| formula | space group | system | functional | result |
|---|---|---|---|---|
| monoclinic SnWMoSe5S | Cm, #8 | - | SOGGA | electronic density of states near the Fermi level (within about 0.4 eV) 0.276 states/eV per atom |
| tetragonal Ti2PdAl8 | P4/mmm, #123 | point defect Mg_Ti, 1 of 8 replaced | optB88-vdW | electronic density of states near the Fermi level (within about 0.4 eV) 0.458 states/eV per atom |
| hexagonal Fe2Co | P-6m2, #187 | - | LDA | electronic density of states near the Fermi level (within about 0.4 eV) 1.602 states/eV per atom |
| orthorhombic ZnSnCSe | I2_12_12_1, #24 | point defect As_Se, 25% As-doped | TPSS | electronic density of states near the Fermi level (within about 0.4 eV) 0.245 states/eV per atom |
| trigonal NbWSi3C5 | P3m1, #156 | point defect N_C (site 4 of 5), 1 of 20 replaced | r²SCAN+SOC | electronic density of states near the Fermi level (within about 0.4 eV) 0.298 states/eV per atom |
| PtAg3 | Pm-3m | In substituting for Ag, 1 in 24 | optPBE-vdW | electronic density of states near the Fermi level (within about 0.4 eV) 0.262 states/eV per atom |
| trigonal AgSbTe2 | P-3m1, #164 | neutral point defect Ag_Sb (site 1 of 2), supercell size: 36 atoms | HSE06 | electronic density of states near the Fermi level (within about 0.4 eV) 0.349 states/eV per atom |
| orthorhombic Pd3Ag | Cmmm, #65 | point defect Cd_Pd (next to 4 Ag and 8 Pd), 1 of 27 replaced | SCAN+rVV10 | electronic density of states near the Fermi level (within about 0.4 eV) 0.949 states/eV per atom |
| rhombohedral Ag4GeSb3Te8 | R-3m, #166 | neutral point defect V_Ag (site 2 of 2), supercell size: 32 atoms | HISS | electronic density of states near the Fermi level (within about 0.4 eV) 0.280 states/eV per atom |
| monoclinic Al4NAs3 | C2, #5 | - | BEEF-vdW | electronic density of states near the Fermi level (within about 0.4 eV) 0.139 states/eV per atom |
| monoclinic In3Ga2AlN3As3 | Cm, #8 | - | PBEsol | electronic density of states near the Fermi level (within about 0.4 eV) 0.150 states/eV per atom; mixing energy relative to Ga5AlN3As3 and In5AlN3As3 in the P31m structure -79.44 meV atom⁻¹ |
| tetragonal LaYPd6 | P4/mmm, #123 | neutral point defect V_Pd (next to 8 Pd and 4 Y), supercell size: 32 atoms | r2SCAN | electronic density of states near the Fermi level (within about 0.4 eV) 0.311 states/eV per atom |
| orthorhombic TaIr2 | Pnma, #62 | point defect Nb_Ta, 1 of 8 replaced | HISS | electronic density of states near the Fermi level (within about 0.4 eV) 0.300 states/eV per atom |
| Y3Sc3AsS5 | Cm | - | HISS | electronic density of states near the Fermi level (within about 0.4 eV) 0.364 states/eV per atom; mixing energy relative to Sc6AsS5 and Y6AsS5 in the C2/m structure 24.16 meV atom⁻¹ |
| tetragonal Sr4SbP2 | I-42d, #122 | point defect As_Sb, 1 of 4 replaced | optB88-vdW | electronic density of states near the Fermi level (within about 0.4 eV) 0.810 states/eV per atom |
| rhombohedral In3Se2S2 | R3m, #160 | neutral point defect V_S (site 1 of 2), supercell size: 28 atoms | LDA | electronic density of states near the Fermi level (within about 0.4 eV) 0.229 states/eV per atom |